Compound  Symmetry  Case  Theory  Remark  Computed energy band gap [eV]  observed
Rb2H2S  C2/c, #15  -  evGW0@r²SCAN  -  5.69  -
Ag2HPS4  P1, #1  -  HSE  -  2.90  -
YScAl2N4  P4/mmm, #123  -  RS-DDH  -  1.68  -
BaSrLaTaO6  Cm, #8  -  HSE  -  5.21  -
silver(I) sulfide (Ag2S)  P2_12_12_1, #19  -  optB86b-vdW  -  0.00  Ag2S (α): band gap = 1.0 eV (approximate)
CdAl4P4Te  R3m, #160  -  r²SCAN+D4  -  0.49  -
CsTlCu2Br3Cl  P1, #1  -  DD-r²SCANH  -  5.24  -
HfZr2Al  I4/mmm  -  HSE  -  0.00  -
Ag2ZnSiS4  Pc  -  HSE  -  2.93  band gap = 3.28 eV (monoclinic, direct)
Lu2Mn3NiSn4  C222  on the lattice of Lu2Mn3NiGe4  r²SCAN  -  0.00  -
lithium fluorosilicate (Li2SiF6)  P-31m, #162  -  DFT-LDA  -  8.46  -
CdZn2SeTe2  P2, #3  +1.2% uniaxial strain along [010]  SCAN+rVV10  -  0.48  -
HfZrSnS6  Cm, #8  -1% biaxial strain in the (001) plane  rVV10  -  0.59  -
Rb2H2Te  C2/c, #15  -  r²SCAN  -  3.53  -
BaGa2Te4  Cccm  -  BEEF-vdW  -  0.63  -
AuGeTe4  C2/m, #12  -  DFT-LDA  -  0.00  -
lutetium oxide bromide (LuOBr)  P4/nmm, #129  -  DD-r²SCANH  -  6.58  -
Ba2CuIn  Fm-3m, #225  -  GGA-PBEsol  -  0.00  -
Hg4Se3S  Amm2, #38  at 1 GPa  DFT-LDA  -  0.00  -
MgPt2Zn3  Cmmm, #65  -  HSEsol  -  0.00  -
Ta3ZrW2  P4/mmm, #123  on the lattice of Ta3NbW2  HSE  -  0.00  -
La2LuSnN  P4/mmm, #123  -  HSE  -  0.00  -
AlSiP  P3m1, #156  -3% uniaxial strain along [0001]  evGW0@PBEsol  -  1.43  -
TlBiSTe  R3m, #160  on the lattice of KBiSTe  r²SCAN  -  0.83  -
TlInSeCl6  I-4, #82  -2.4% uniaxial strain along [001], other dimensions held  DD-RSH-CAM  -  3.34  -
Ti2Se  P4/nmm, #129  on the lattice of Zr2Se  HSE  -  0.00  -
SiSO  I212121  -  HSE  -  4.76  -
Sr2Cd4AlInSi2  C2, #5  at 1 GPa  DFT-LDA  -  0.00  -
AgCr4NiTe8  F-43m  -  HSE12  doubtful  0.00  -
Si7C  Amm2, #38  -2% biaxial strain in the (010) plane  HSE  -  0.00  -
SnGe2STe2  P3m1, #156  at 2 GPa  HSE  -  0.70  -
Hf8Fe3Ni  P422, #89  -  HSEsol  -  0.00  -